{"formula": "the reaction Ru(chd)(CO)3* + O* → Ru(cyclo[CH2CHCHCHCHCH])(CO)3* + OH* on Ru(0001) precovered with 7.5 O per nm²", "case": "1.59 nm² cell, chd: 1,3-cyclohexadiene", "xc": "harmonic transition-state theory on r2SCAN+rVV10//rev-vdW-DF2", "remark": "the same calculation in rev-vdW-DF2 missed its lab check on clean surfaces' barriers; may be too fast, as any rise to the separated fragments isn't counted", "log10 of the forward rate constant in s⁻¹ (200 °C, per site at unit coverages)": -0.9, "log10 of the forward rate constant in s⁻¹ (300 °C, per site at unit coverages)": 1.7, "log10 of the forward rate constant in s⁻¹ (400 °C, per site at unit coverages)": 3.5}
{"formula": "IGZO", "sg": "P2/m", "case": "Zn-on-In antisite (ZnIn), Ga and Zn ordered in rows, charge 0, spin 1/2, on the In site with 6 O at a mean 2.19 Å, about C2h symmetry, nucleus: Zn with 4 O at 1.97 to 2.00 Å, 2.0 Å from the atom with the most spin, mean of 4 alike", "xc": "DD-PBE0 on HSE06 geometries", "quadrupole coupling eQVzz/h of ⁶⁷Zn [MHz]": 6.17, "net spin on the atom (in its Voronoi cell) [electrons]": 0.006}
{"formula": "α-quartz silica", "sg": "P3₂21", "case": "P incorporated on the Si sublattice complexed with C incorporated on the Si sublattice (PSi–CSi), charge 0, spin 1/2, about C1 symmetry, nucleus: O with 1 C at 1.35 Å and 1 Si at 1.62 Å, 1.35 Å from the atom with the most spin", "xc": "PBEsol on HSE06 geometries", "remark": "this charge is never the stable one", "isotropic ¹⁷O hyperfine coupling a [MHz]": -16.7, "axial ¹⁷O hyperfine coupling b (A∥ = a + 2b) [MHz]": -16.1, "quadrupole coupling eQVzz/h of ¹⁷O [MHz]": -8.96, "net spin on the atom (in its Voronoi cell) [electrons]": 0.094}
{"formula": "the reaction Ta(NH)F3* → TaNF3* + H* on N-terminated ε-TaN(10-11)", "xc": "harmonic transition-state theory on optB88-vdW//rev-vdW-DF2", "remark": "the same calculation in rev-vdW-DF2 missed its lab check on barriers", "log10 of the forward rate constant in s⁻¹ (200 °C)": 4.9, "log10 of the forward rate constant in s⁻¹ (300 °C)": 6.3, "log10 of the forward rate constant in s⁻¹ (400 °C)": 7.3, "log10 of the backward rate constant in s⁻¹ (300 °C, per site at unit coverages)": -1.5}
{"formula": "monoclinic zirconia", "case": "H interstitial defect complexed with N incorporated on the O sublattice (Hᵢ–N_O), charge +1, spin 1/2, on the O site with 3 Zr at a mean 2.09 Å, about C1 symmetry, nucleus: N with 1 H at 1.03 Å and 3 Zr at 2.21 to 2.37 Å, part of the defect and with the most spin", "xc": "DD-PBE0 on HSE06 geometries", "remark": "this charge is never the stable one", "isotropic ¹⁴N hyperfine coupling a [MHz]": 22.4, "axial ¹⁴N hyperfine coupling b (A∥ = a + 2b) [MHz]": 37.6, "quadrupole coupling eQVzz/h of ¹⁴N [MHz]": 4.76, "net spin on the atom (in its Voronoi cell) [electrons]": 0.735}
{"formula": "NiCl₂(101̄4) surface", "case": "reaction Ni* + 2 Cl* + Hhfac(g) → Ni vacancy + NiCl(hfac)(g) + HCl(g) at a top Ni atom (originally bonded to 5 Cl), 1.44 nm² cell", "xc": "rev-vdW-DF2//r2SCAN+rVV10", "remark": "r2SCAN+rVV10 missed its lab check on which materials etch", "overall reaction energy per atom removed [eV]": 2.64}
{"formula": "AlN(0001) with every outermost Al atom capped, 75% by NH₂ and 25% by NH₃", "case": "reaction N-H* + HfCpCl3 → N-Hf(C5H5)Cl2* + HCl (HfCpCl3 = trichloro(cyclopentadienyl)hafnium), 1.00 nm² cell, gas at 10 Pa", "xc": "transition-state theory on r2SCAN+rVV10", "remark": "this method missed its lab check on sticking probabilities; the polar slab has an unscreened field", "Arrhenius activation energy of the reaction from the adsorbed state (250 °C) [eV]": 1.03, "log10 of the prefactor of the reaction from the adsorbed state in s⁻¹ (250 °C)": 10.5, "log10 of the rate constant of the reaction from the adsorbed state in s⁻¹ (250 °C)": 0.6, "log10 of the reaction probability per collision (250 °C)": -11.7}
{"formula": "H-covered GaN(0001), strained by +1.5% in its plane", "case": "reaction H* + H* → H2(g) (recombinative desorption) at two neighbouring top atoms (Ga-H and Ga-H), H on three top atoms in four, 1.08 nm² cell", "xc": "RPBE//r2SCAN+rVV10", "remark": "not checked against measurements", "reaction energy (to the separated products) [eV]": 1.96, "reaction energy (to the adsorbed products, before desorption) [eV]": 2.01, "desorption energy of the gaseous product [eV]": -0.05}
{"formula": "(112̄2) symmetric tilt grain boundary about the [11̄00] axis in hcp Re", "xc": "LAK + Landauer transport", "remark": "the same calculation in r2SCAN missed its lab check", "specific resistance [fΩ m²]": 0.962, "mean electron reflection probability [%]": 52.4, "Landauer conductance per area [×10¹⁵ S/m²]": 0.5450}
{"formula": "iridium", "sg": "Fm3̄m", "case": "vacancy-mediated Ir self-diffusion, self-diffusion", "xc": "r²SCAN", "relaxation volume (in the lowest state) [Å³]": -5.3, "relaxation volume (at the transition state) [Å³]": -1.8}
{"formula": "aqueous reaction of NH₃ with Si(NHSiH₃)₂(OH)–NHSiH₃ (a molecular model of silicon nitride) to cleave the Si–N linkage", "case": "3 further explicit waters, etchant at 1 mol/L, associative path", "xc": "ωB97M-V/C-PCM//B3LYP-D4", "remark": "this method missed its lab check; in ωB97M-V/SMD it lies below a neighboring minimum, so is no barrier from that side", "Gibbs energy of the second transition state relative to the separated reactants (Si-N breaks, 25 °C) [kJ/mol]": 94.5}
{"formula": "Si(100)-(2×1), with one H on each dimer atom", "case": "etch step (*Si)2(*SiH)SiH + H2O2(g) → (*Si)2SiH(OH) + *SiH(OH) (H2O2 breaking the Si-Si dimer bond), 1.18 nm² cell", "xc": "r2SCAN+rVV10", "remark": "this method missed its lab check on barriers; a higher saddle may lie on the way; a lower path may exist; other bonds change too; the etchant has already bound at the start; the saddle may be that of another motion", "activation barrier (from an intermediate) [eV]": 1.95, "transition-state energy (relative to the separated reactants) [eV]": 0.63}
{"formula": "an extra Cl atom in amorphous WN", "case": "mean over cells, at the most stable site", "xc": "r²SCAN", "remark": "a most stable site has a host atom moved to another place, and a lower one may have been missed; a learned potential made the glass", "distance from Cl to the nearest host atom [Å]": 2.42, "coordination number of Cl": 5}
{"formula": "GaPd₂La", "sg": "Pnma", "case": "r2SCAN structure, axes c < b < a", "xc": "r2SCAN + SOC", "mean Fermi velocity [×10⁵ m/s]": 3.66}
{"formula": "gaseous Nb(OEt)5", "case": "name: pentaethoxoniobium", "xc": "ωB97X-D3(BJ)", "Hirshfeld charge on the Nb atom [e]": 0.97, "least positive Hirshfeld charge on one ethoxo ligand [e]": -0.20, "most positive Hirshfeld charge on one ethoxo ligand [e]": -0.18}
{"formula": "gas-phase reaction SiCl3OCH(CH2N(CH3)2)(CH3) → CH3N(CH2)CH3 + SiCl3OCHCH3", "xc": "a collision-limit estimate on r2SCAN-D4//PBE0-D3(BJ) with Lindemann falloff", "remark": "not checked against measurements", "log10 of an upper bound on the rate constant in s⁻¹ (300 °C, in 100 Pa of N2)": -5.7}